Computed values

Within PBEsol ΔSCF on r2SCAN+rVV10 geometries, a C atom (in a molecule with no bond to the surface; bonded to 3 H and C; one of 3 alike) of intact adsorbed dicobalt hexacarbonyl tert-butylacetylene on (0001) surface of β-Si₃N₄ with NH₂ and NH coverages of 6.0 and 6.0 nm⁻² (surface concentration Γ = 0.67 nm⁻²) (remark: not checked against measurements) is found to have a core-level C 1s binding-energy shift (relative to C bonded to 3 H and C in gaseous CCTBA) of -0.98 eV. The reaction Si(acac)4* + 4 H* (on O) → Si vacancy holding 4 H + Si(acac)4(g) at a top Si atom (originally bonded to 4 O) on amorphous SiO2 with 1.4 free OH per nm² (1.45 nm² cell) was studied in rev-vdW-DF2//r2SCAN+rVV10 (remark: not checked against measurements; a state may be metastable; another Si also takes a fifth neighbour, which the equation doesn't show; one patch of a glass that a learned potential made; the site is in a strained three-membered ring; the surface is metastable, as it has a lower form), where its desorption energy of the etch product equals 2.44 eV. Within LAK on r2SCAN geometries, an O atom (bonded to 2 In and 1 Ga; 2.94 Å from the defect) at an O vacancy holding one H (charge -1; as H on metal; the missing O was bonded to 4 In; nearest metals In at 2.0 Å, In at 2.2 Å, In at 2.4 Å, In at 2.6 Å and Ga at 3.4 Å) in amorphous indium gallium oxide with an atomic In:Ga ratio of 2:1 (remark: such values missed their lab check; a learned potential made the glass; it may ionize in a larger cell; metals trap two of the electrons, and in HSE06 such forms are almost never as stable as charge +1; includes a lasting rearrangement of the glass) is found to have a quadrupole coupling C_Q of ¹⁷O of 3.91 MHz. Within HSE06 on r2SCAN geometries, an O atom (bonded to 2 In and 2 Zn at 1.99 to 2.34 Å) in amorphous In-Ga-Zn oxide (In:Ga:Zn = 5:1:6) (defect-free, quenched sample 6) (remark: such values missed their lab check; a learned potential made the glass) is found to have a quadrupole coupling C_Q of ¹⁷O of -2.12 MHz. the reaction Ir(cod)(Cp)* → Ir(Cp)* + cod* on Ir(211) precovered with 7.7 NH per nm² (1.82 nm² cell, cod: 1,5-cyclooctadiene) was studied in r2SCAN+rVV10//rev-vdW-DF2 (remark: the same calculation in rev-vdW-DF2 missed its lab check on clean surfaces' barriers; DFT didn't follow the whole path), where its energy of the transition state relative to the gas-phase reactant equals 1.23 eV. the first transition state in the aqueous cleavage of the Zr-O bond of ZrF3-OSi(OH)3 (a cluster model of a silicate of Zr) by HF (3 further explicit waters, etchant at 1 mol/L, a path on which the metal first binds the new group; at this point: Zr-F forms and H transfer) was studied in ωB97M-V/SMD//B3LYP-D4, where its Zr-O Wiberg bond order (bond to the leaving group) equals 0.70, its intrinsic atomic orbital charge on the central Zr equals 1.86 e, its intrinsic atomic orbital charge on the leaving O equals -0.97 e and its Zr-F Wiberg bond order (forming bond) equals 0.08. Within rev-vdW-DF2, AlH₂I on the (101) face of Al/Cu-terminated θ-CuAl₂ (remark: this method missed its lab check on binding energies) is found to have a harmonic free energy of adsorption at 10 Pa (200 °C) of -0.28 eV, a harmonic free energy of adsorption at 10 Pa (300 °C) of -0.01 eV and a harmonic free energy of adsorption at 10 Pa (400 °C) of 0.25 eV. Sb-site-doped GaSb (F-43m) with 5.5×10²⁰ Si atoms per cm³ (3.12% of that sublattice) (ordered doping with neutral centers, lattice parameters constrained to undoped r2SCAN+rVV10 values, excluding spin-orbit coupling) was studied in r2SCAN (remark: the same calculation in HSE06 missed its lab check), where its theoretical change in the band gap (undoped host with as many holes in jellium) equals 0.001 eV, its rise of the absorption edge (undoped host with as many holes in jellium) equals 0.487 eV, its optical effective mass (undoped host with as many holes in jellium) equals 0.321 m_e and its unscreened plasma energy (undoped host with as many holes in jellium) equals 1.54 eV. Within rev-vdW-DF2, CH₂ on CH₃/Rh(211) at a precoverage of 7.5 CH₃/nm² (1.07 nm² of surface per periodic cell) (remark: an adsorbed state may be short-lived) is found to have a net Bader charge on the adsorbate of -0.18 e, a work function change on adsorption of -0.02 eV and a highest harmonic wavenumber of the adsorbate of 3038 cm-1. Cd on Ga's site next to Cd on Ga's site in wurtzite GaN (P63mc) (charge +1, spin 3/2, about C1 symmetry, nucleus: Cd with 4 N at 2.11 to 2.19 Å, part of the defect, 2.14 Å from the atom with the most spin) was studied in r2SCAN on HSE06 geometries, where its net spin on the atom (in its Voronoi cell) equals 0.061 electrons. the Cu(111)/Si-terminated 3C-SiC(111) coincidence interface containing Hf (one solute per 0.72 nm² of interface, lattice-matched at 13:9 surface cells with a 13.9° twist, mismatch strain of -1.4% and -1.4% taken up by SiC) was studied in PBEsol (remark: not checked against measurements; an idealized interface, with no sites tried inside the SiC), where its segregation energy from a substitutional site in bulk Cu (negative if bound) (most stable site) equals -0.88 eV. Within rev-vdW-DF2, SiH₃Cl* → SiH₃* + Cl* on Co/Si-terminated CoSi(100) with 1.3 iPr-amd per nm² (1.56 nm² cell, iPr-amd: N,N'-diisopropylacetamidinate) (remark: this method missed its lab check on clean surfaces' barriers; the barrier may be too high, as the path starts above the reactants' lowest state) is found to have a reverse activation barrier from the separately adsorbed products of 0.80 eV and an energy of the transition state relative to the gas-phase reactant of -1.08 eV. A Bi substitutional on Ba in tetragonal BTO (each chemical potential set to the energy per atom of the pure element) was studied in rev-vdW-DF2 with HSE06 band edges (remark: the perfect host is probably unstable at 0 K; not checked against measurements), where its formation energy with Fermi level in mid gap equals 3.80 eV and its most stable charge with Fermi level in mid gap equals 1 e. a single Ag adatom at an A step (with a square microfacet) of Zr(0001) was studied in transition-state theory on r2SCAN+rVV10 with PBEsol's prefactor (remark: this method missed its lab check on barriers; the slab's magnetism may be an artefact; the prefactor is assumed, and may be tenfold off), where its rate per path of descending the step by exchange (25 °C) equals 3000 s⁻¹, its rate per path of descending the step by exchange (100 °C) equals 160000 s⁻¹, its rate per path of descending the step by exchange (250 °C) equals 1.6e+07 s⁻¹ and its rate per path of descending the step by exchange (400 °C) equals 2e+08 s⁻¹. Zn on Al's site next to Zr on Al's site in α-Al2O3 (R-3c) (in its lowest form at each charge) was studied in HSEsol (remark: the supercell may bias an open shell's anisotropy; not checked against measurements), where its slope of the formation energy with tensile biaxial strain in the (001) plane (charge -1, Fermi level at the valence band top) equals -557 meV/%, its slope of the formation energy with tensile strain under uniaxial stress along [100] (charge -1, Fermi level at the valence band top, minimum over orientations) equals -218 meV/% and its slope of the formation energy with tensile strain under uniaxial stress along [100] (charge -1, Fermi level at the valence band top, maximum over orientations) equals -183 meV/%. The band of the antisymmetric N-C stretch of CH3 bonded to N (mixed with the rock of CH3 bonded to N; one mode per cell) at the reacting site after the step SiMe3(NMe2) → SiMe3* + NMe2* on bare monoclinic HfO₂ (1̄11) slab (cell covering 1.3 square nanometres) was studied in r2SCAN+rVV10 (remark: not checked against measurements; the product may have lower forms), where its infrared intensity (per cell, field normal to the surface) equals 1.4 km/mol. Within LAK ΔSCF on r2SCAN geometries, an O atom (neighbours Zn at 1.86 Å (which has 3 O), Ga at 1.87 Å (4 O), Ga at 1.89 Å (4 O); 3.33 Å from the defect) at an O vacancy (charge +2; the missing O was bonded to 2 In and 1 Ga; nearest metals In at 2.3 Å, In at 2.3 Å, Ga at 3.2 Å, Ga at 3.3 Å and Ga at 3.3 Å) in amorphous indium gallium zinc oxide with an atomic ratio of In:Ga:Zn = 1:1:2 (remark: not checked against measurements; a learned potential made the glass; includes a lasting rearrangement of the glass; without the cell's charged background, about 0.2 eV higher per unit of positive charge) is found to have a core-level O 1s binding-energy shift (relative to its element's mean in the defect-free film) of 1.00 eV. A Se substitutional on O in β-gallium(III) oxide (C2/m, No. 12) (O site, CN = 4 (Ga), d_avg = 2.01 Å, M = 1 μB (q = +5), 0 μB (q = +4)) was studied in DD-r2SCAN (remark: it has rearranged away from the named sites; one charge is never the lowest (negative U); an unsure charge correction; such values missed their lab check), where its vertical emission energy if radiative (electron capture at charge +5) equals 2.79 eV. Within r2SCAN, an O atom (bonded to 3 In and 1 Zn at 2.05 to 2.31 Å) in amorphous indium zinc oxide with an atomic In:Zn ratio of 1:1 (melt-quench model no. 7, without defects) (remark: such values missed their lab check; a learned potential made the glass) is found to have a quadrupole coupling C_Q of ¹⁷O of -1.95 MHz and a field-gradient asymmetry η of 0.54. Within r2SCAN ΔSCF on HSE06 geometries, an added O atom (bonded to 3 Hf at 2.13 to 2.23 Å; 2.8 Å into the amorphous HfO2 from the interface) at interstitial O (charge 0; 2.8 Å into the amorphous HfO2 from the interface) in a stack of HfO₂ on In₃GaZn₂O₈ (both amorphous) (remark: atoms' shifts narrowly missed their lab check; one small model of the interface; includes a wider rearrangement of the stack; atoms move off their sites) is found to have a core-level O 1s binding-energy shift (relative to the mean line inside the amorphous HfO2 without the defect) of -0.15 eV. A Ga atom (bonded to 4 O; 3.03 Å from the defect) at an O vacancy with one H 4.4 Å away (charge +1; as H on metal; the missing O was bonded to 2 Ga and 1 Zn; the metals nearest to the vacant site are Ga at 1.8 Å, Ga at 2.0 Å, Zn at 2.7 Å, Zn at 2.9 Å and Zn at 3.2 Å) in a-InGaZnO₄ (cooling rate 3 K/ps) was studied in r2SCAN (remark: such values missed their lab check; a learned potential made the glass), where its quadrupole coupling C_Q of ⁷¹Ga equals -19.7 MHz and its field-gradient asymmetry η equals 0.43. Tc on In's site in bixbyite In2O3 (Ia-3) (on the In site with 6 O neighbours at a mean 2.19 Å, net spin 2 μB at charge +2 and 3 μB at charge +1, in a metastable form at charge +1) was studied in HISS, where its mass-weighted displacement ΔQ between the charge states (+2/+1) equals 2.36 amu^½ Å and its largest displacement of an atom between the charge states (+2/+1) equals 0.19 Å. One impact of a neutral 25 eV Xe atom on bare Si(100), with buckled dimers (p(2×2)) (incident along the normal, aimed at a point 0.1 Å from the highest Si atom, on a line that passes 0.10 Å from Si at the top and 1.82 Å from Si 1.4 Å below the top, slab at 0 K, depths below the host's highest atom, negative above it) was studied in r2SCAN molecular dynamics (remark: one trajectory, not a mean), where its gain in potential energy (at 59.4 fs) equals 3.56 eV, its gain in potential energy (at 75.9 fs) equals 7.64 eV, its gain in potential energy (at 153.5 fs) equals 17.08 eV, its gain in potential energy (at 278.4 fs) equals 15.39 eV, its gain in potential energy (at 422.4 fs) equals 12.00 eV and its gain in potential energy (at 509.4 fs) equals 10.35 eV. A Si substitutional on Al paired with a Zn substitutional on Al in wurtzite aluminum nitride (charge +1, spin 1/2, about C1 symmetry, nucleus: Al with 4 N at 1.87 to 1.90 Å, 1.9 Å from the atom with the most spin) was studied in HSE06 (remark: the isotropic part lacks core polarization), where its principal ²⁷Al hyperfine value (smallest in size) equals -21.7 MHz, its principal ²⁷Al hyperfine value (middle in size) equals -24.3 MHz and its principal ²⁷Al hyperfine value (largest in size) equals -24.9 MHz.